compound; functional; height of Sc above the clean surface's top atoms [Å]; displacement of Sc from the lattice site [Å]; distance from Sc to the nearest Si [Å]; distance from Sc to the nearest Ta [Å]; Bader charge of Sc [e]; largest displacement of a host atom [Å]
substitutional Sc at the Ta site 4.2 Å below the Si-terminated TaSi2(10-12) surface; rev-vdW-DF2; -4.14; 0.02; 2.62; 3.19; 1.25; 0.05